Calculated properties

According to DFT-LDA, GaAgPd₂ [No. 123] has a volume of 14 Å3/atom. According to HSE12s, pyrite-type GeN₂ [No. 205] has a calculated bandgap of 4.1 eV. At the DFT (PBEsol) level, Ga₂YLa [No. 38] shows a volume of 25 Å3/atom. According to MACE-MPA-0 (machine-learned potential), Y3Au2Ga [P4/mmm] (+1.5% uniaxial strain along [100], other dimensions held) has an E(ε) − E(0) of 1.852 meV/atom and a longitudinal stress in uniaxial tension (+) or compression (−) of 1.657 GPa.